Computed values

Mg3In8 (C2/m) by DFT (r2SCAN) → real dielectric function ε<sub>1</sub>(633 nm) -42, Im(ε) at 633 nm 17
Sr5As3F (I4/mcm) by r2SCAN+rVV10 → effective hole mass parallel to the ab plane 0.46 m_0, m<sub>h</sub>* (∥ c) 2.5 m_0
LiAg<sub>5</sub>Br<sub>2</sub>Cl<sub>4</sub> (Amm2) by r2SCAN+rVV10 → atomic volume 23 Å^3/atom
SrGe2F11 (Ima2) by r2SCAN shifted to the HSE06 gap → photon energy hν at the 1 per micron onset of direct absorption 3.22 eV, calculated absorption onset relative to the band gap 0.48 eV, photon energy hν at the 10 per micron onset of direct absorption 3.34 eV, direct contribution to the absorption coefficient at 589 nm 0.00 per μm, maximum theoretical PV efficiency for a 0.5-micrometer-thick absorber (direct absorption only) 3.6 %
Fe<sub>4</sub>Ni<sub>7</sub>Ir (P-1) by DFT (r2SCAN) → minimum Fe–Ni interatomic distance 2.44 Å, Ni–Ni nearest-neighbor distance 2.46 Å, minimum Ni–Ir interatomic distance 2.53 Å
VSI (P2<sub>1</sub>/m) by r2SCAN+rVV10 → absolute value of the spin moment μ<sub>S</sub> at the V site (SOC included) 1.81 Bohr magnetons, total m<sub>s</sub> (with SOC) 2.01 μB per formula unit
CaPtAl<sub>11</sub> (C2/m) by DFT (r2SCAN) → modulus of rigidity (G) 37.0 GPa, elastic modulus 97.5 GPa, Poisson ratio 0.32, ρ<sub>calc</sub> 3.97 g/cc, bulk modulus 88.0 GPa, universal elastic anisotropy (A<sub>U</sub>) 0.45
aramayoite (Ag<sub>3</sub>BiSb<sub>2</sub>S<sub>6</sub>) by r2SCAN shifted to the HSE06 gap + SOC → refractive index at 589 nm nearly normal to the bc plane 3.83, 589 nm refractive index for polarization 37° off the c-axis 3.95, RI at 589 nm (vibration direction 47° from b) 4.22
Na<sub>2</sub>VF<sub>5</sub> (C2/c) by r2SCAN+U → average vanadium spin moment with its induced spin polarisation included 2 Bohr magnetons
Rb<sub>2</sub>FeF<sub>5</sub> (Pnma) by r2SCAN+U → electron DOS mass m<sub>de</sub> 28 m_0, effective conduction band density of states (300 K) 3.7e+21 per cm³, E(next same-spin CB) − E(lowest CB) 0.00 eV, valence band DOS mass 28 m_0, hole effective density of states (Nv) at 300 K 3.7e+21 per cm³, energy separation to the next valence band of the same spin 0.00 eV
Co<sub>2</sub>Se (Cmcm) by r2SCAN+rVV10 → plasma energy 3.75 eV, Fermi velocity v<sub>F</sub> (rms) 3.38 ×10⁵ m/s, λ × ρ<sub>0</sub> 13.6 ×10⁻¹⁶ Ω m², smallest principal plasma frequency 2.17 eV, maximum plasma frequency 4.44 eV, ρ × λ (best axis) 9.22 ×10⁻¹⁶ Ω m²
YCu<sub>3</sub>O<sub>2</sub>(SeO<sub>3</sub>)<sub>2</sub>Cl (Pmmn) by DFT (r2SCAN) → ΔE<sub>hull</sub> 0.0 meV/atom, crystal binding energy relative to isolated atoms 4.37 eV/atom, ρ<sub>calc</sub> 4.80 g/cc